First-principles data

CGe4 (C2/m) by GFN1-xTB (tight binding) → bulk modulus 87 GPa
IrPd3 intermetallic (I4/mmm) by LDA+SOC → DOS within ~0.2 eV of E_F 1.468 states/eV per atom, ⟨v_F⟩ 2.298 10⁵ m/s
CdClI3Rb2 (Immm) by r2SCAN meta-GGA → formation energy per atom -1.54 eV atom⁻¹
Sr2AlO4 (strontium aluminum oxide) (I4/mmm) by r2SCAN meta-GGA → volume 12.8 Å^3/atom